First-principles data

We ran r²SCAN+rVV10 on AlGaPN (I-4m2) and found that its volume is 13 Å^3/atom.
When Mo2InGaO8 (Imm2) is calculated with DFT-r2SCAN, the mass density is 6.180 g/cm^3, the average nearest-neighbour interatomic distance is 1.958 Å, the cell length a is 6.560 Å, the lattice parameter b is 6.622 Å, the cell length c is 6.240 Å and the Ga–neighbour distance averaged over the 6 closest atoms is 1.992 Å.
When NiCo2Si2 (P3m1) is calculated with DFT-PBEsol, the incompressibility is 216 GPa.
We ran PET-OMat-S (machine-learned potential) on Ni7Ge (Fm-3m) and found that its lowest optical phonon frequency at Γ (imaginary shown as negative) is 119.5 1/cm.
We ran HSE06+D3 on HfS3 (P2_1/m) and found that its lowest optical phonon frequency at Γ (imaginary shown as negative) is 70.28 1/cm.
We ran DFT-r2SCAN on TaZnGe2 (P4/nmm) and found that its enthalpy of formation is 0.0 eV per atom.
When NiAl4Pb (P4/mmm) is calculated with DFT-HSE06, the incompressibility is 67 GPa.
When SrGeSb2O8 (C2/m) is calculated with MACE-MPA-0 (machine-learned potential), the volume is 15 Å^3/atom.
We ran DFT-r2SCAN on Ga5AlN6 (Cmmm) (-1% biaxial strain in the (001) plane) and found that its longest Al–neighbour distance in the first coordination sphere is 2.115 Å and its out-of-plane strain ε⊥ for the (001) orientation is 0.997 %.
We ran DFT-PBEsol on Hf4PtPd (P4/mmm) (+2.4% strain along the [001] axis, no transverse cell relaxation) and found that its lowest optical phonon frequency at Γ (imaginary shown as negative) is 59.22 1/cm.
When Zn2TeSe (Cm) is calculated with DFT-r2SCAN, the longitudinal sound velocity vl (polycrystalline) is 2.673 km s⁻¹, the aggregate shear-wave velocity VS is 1.212 km s⁻¹ and the θD from elastic constants is 130.5 K.
When Mg2Hf2As3P (Pm) is calculated with DFT-r2SCAN, the volume is 20 Å^3/atom.